Computed values

crystal, symmetry, system, functional, remark, result, observed
Cd3SSeTe, No. 156, "neutral sulfur monovacancy, 24-atom cell, from the pure elements", DFT-PBEsol, -, formation energy 2.72 eV, -
GeSi4C5, R3m, "neutral Si-on-C antisite (site 3 of 5), 40-atom cell, from the pure elements", DFT-PBE, -, formation energy 4.14 eV, -
Ni3Pd, No. 123, "silver incorporated on the palladium sublattice, 12.5% Ag", DFT-PBE, -, lattice constant a 2.624 Å; lattice constant c 14.15 Å; mean distance from the doped site to its 12 nearest neighbours 2.667 Å; change in volume per atom 0.507 %, -
O5Ta2, No. 65, "(100) surface, 5.8 Å film", DFT-r2SCAN, -, ionization potential 6.36 eV, -
Cs2P3, No. 69, -, PBE0, -, computed gap between filled and empty levels 2.005 eV, -
B20 NiSi, P213, "(001) surface, 6.7 Å film", WC, doubtful: it includes the strain energy of another functional's geometry, surface energy 1.25 J/m², -
CdH6Si, No. 148, "aluminum incorporated on the silicon sublattice, 1 in 4", DFT-PBE, doubtful, density of states within about 0.4 eV of the Fermi level 0.114 states/eV per atom, -
YHf2Zr, P-6m2, -, LAK, -, density of states within about 0.4 eV of the Fermi level 0.801 states/eV per atom, -
Sb2Te3, R-3m, "sheet, 1 layer", DFT-HSE06, -, ionization potential 5.12 eV, -
HfN2TiZr2, No. 38, "neutral hafnium monovacancy, 24-atom cell, from the pure elements", MACE-MPA-0 (machine-learned potential), -, formation energy 2.96 eV, -
CoFe2Rh, No. 63, "(001) surface, 4.1 Å film", DFT-PBE, -, density of states within about 0.2 eV of the Fermi level 0.709 states/eV per atom; spin polarisation near the Fermi level -62.06 %; largest spin moment on one atom 3.030 μB, -
BaO9SnSr2Ti2, No. 156, -, DFT-PBEsol, -, mean electron effective mass 1.07 electron masses, -
GaMnNi2, No. 139, "(100) surface, 7.5 Å film", DFT-PBEsol, -, surface energy 2.13 J/m², -
EuTe, Fm-3m, -, DFT-PBEsol, -, lattice constant a 6.373 Å; density 7.174 g/cm³; mean distance to the nearest neighbour 3.186 Å; shortest distance between two atoms 3.186 Å, "a = 6.598 Å, density 6.461 g/cm³"
As2In3Sb, No. 156, "(11-20) surface, 4.4 Å film", DFT-PBE, doubtful: it includes the strain energy of another functional's geometry, surface energy 0.34 J/m², -
Hf2Si, -, "(101) film, about 10 Å thick, with Ga for the outermost Si", DFT (LDA), -, work function 3.93 eV, -
Ga4S2SeTe, No. 156, "neutral sulfur monovacancy (site 1 of 2), 32-atom cell, from the pure elements", PBE+D3(BJ), -, formation energy 3.35 eV, -
alpha-quartz GeO2, P3221, -, DFT-PBE, -, computed band gap 3.22 eV, "band gap 6.6 eV (hexagonal, quartz type)"
In2Ga6Te3Se5, P3m1, "Sn substituting for Ga (site 1 of 6), 5.56% Sn", PBE+D3(BJ), -, lattice constant a 3.977 Å; lattice constant c 32.67 Å; mean distance from the doped site to its 4 nearest neighbours 2.823 Å; change in volume per atom 0.847 %, -
C2Ge3Si5, No. 8, "indium incorporated on the silicon sublattice (site 2 of 5), 1 in 15", GFN1-xTB (tight binding), -, density of states within about 0.4 eV of the Fermi level 0.166 states/eV per atom, -
wurtzite MgTe, No. 186, "(11-20) surface, 6.8 Å film", DFT (LDA), -, computed smallest direct gap 2.623 eV, "bulk MgTe (β, wurtzite, P63mc): band gap 3.49 eV (direct)"
O2Si, No. 33, -, DFT-PBEsol, doubtful, lattice constant b 7.069 Å, -
Ge7Si, No. 146, -, GFN1-xTB (tight binding), -, density of states within about 0.4 eV of the Fermi level 0.197 states/eV per atom; energy of mixing from Si and Ge in the Ia-3 structure -23.17 meV/atom, -
Sc2SeS2, -, sheet, DFT-PBEsol, -, lattice constant a 3.717 Å; lattice constant b 6.435 Å; mean distance to the nearest neighbour 2.555 Å; height between the outermost atoms 5.947 Å; mean distance from S to its 3 nearest neighbours 2.584 Å, -